First-principles data

P5 Si1 Ti2 V1 in Pnma by r²SCAN+rVV10 → volume per atom 14 Å^3/atom
Bi3NbO5 in Pmn21 by r²SCAN+rVV10 → volume per atom 17 Å^3/atom
Mg1 P5 Pt1 Sc3 in R-3m by r²SCAN+rVV10 → volume per atom 18 Å^3/atom
Pt1 Rh2 Se5 in C2/m by r²SCAN+rVV10 → volume per atom 20 Å^3/atom
Al11 As7 Te6 in F-43m by HSE06 hybrid DFT → volume per atom 27 Å^3/atom
Al1 As3 Mn3 in Cm by r²SCAN+rVV10 → volume per atom 21 Å^3/atom
Fe3 S4 V1 in Cc by r²SCAN+rVV10 → volume per atom 15 Å^3/atom
Zr2GeN4 in P2/m by r2SCAN meta-GGA → volume per atom 13 Å^3/atom